Calculated properties

Q: What does RPBE give for In3Ni (P4/nmm, No. 129) (remark: on (001))?
A: The C_dl (RPBE) is 18.2 μF/cm² and the PZC (RPBE) is -1.10 V.